HSE06 run on V_N + F near the Al₂O₃/GaN(0001) interface, 4.1 Å inside GaN from interface 1, Al₂O₃/GaN on the (0001) Ga face (remark: one site in one model; not checked against measurements) finished: E_pass (vs. F₂ molecules, EF at GaN midgap, exothermic if negative) = -4.29 eV, passivation reaction energy (negative if exothermic) from HF, releasing 1/2 H₂, Fermi level at mid-gap of GaN = -1.39 eV